amorphous SiO2 with 4.1 OH per nm², H2 adsorbed on a full inhibitor layer of butylphosphonic acid (bound by BuPO3H2 + OH* → PC4H10O3* + H2O; 3.4 per nm²), 1.45 nm² cell | rev-vdW-DF2//r2SCAN+rVV10 (remark: r2SCAN+rVV10 missed its lab check on layers' densities and losses; one patch of a glass that a learned potential made; the slab has a lower form) | molecular adsorption energy (negative if bound) -0.11 eV